DFT results

r²SCAN predicts that a Zn atom (bonded to 4 O and 1 H; to 5 O without the defect; 1.80 Å from the defect) at an O vacancy holding one H (charge +1; as H on metal; the missing O was bonded to 2 In, 1 Ga and 1 Zn; nearest metals In at 2.0 Å, Zn at 2.2 Å, In at 2.8 Å, Ga at 3.3 Å and Ga at 3.5 Å) in a-InGaZnO4 (cooling rate 270 K/ps) (remark: not checked against measurements; a learned potential made the glass; includes a lasting rearrangement of the glass; without the cell's charged background, about 0.2 eV higher per unit of positive charge; with the core hole its sign may differ) has an initial-state Zn 1s binding-energy shift (relative to its element's mean in the defect-free film) of 0.74 eV and an initial-state Zn 1s binding-energy shift (relative to the same atom without the defect) of 0.33 eV.